{"compound": "3C-SiC:NV⁻ with back Sn+Sn+Sn at an applied strain of (−0.3, −0.3, −2)%", "method": "VASP (PBE)", "ZFS parameter D [MHz]": 1540, "¹³C isotropic hyperfine constant a at the C1 site [MHz]": 64.9, "anisotropic hyperfine constant b of ¹³C at C1 [MHz]": 20.8}
{"compound": "NV⁻ center in 3C-SiC with two side C atoms under (+2, +0.6, 0)% strain", "method": "VASP (HSE06)", "ZFS parameter D [MHz]": 1732, "E [MHz]": 800, "¹³C isotropic hyperfine constant a at the C1 site [MHz]": 57.2}
{"compound": "NV (q = −1) in diamond in the strain state (+0.8%, +2%, 0%)", "method": "VASP (PBE)", "ZFS parameter D [MHz]": 2746, "anisotropic hyperfine constant b of ¹³C at C1 [MHz]": 26.3}